Simulation summary

* Li2CeN2 in P-3m1: HSE06+BSE (remark: doubtful) lowest direct exciton binding energy 0.388 eV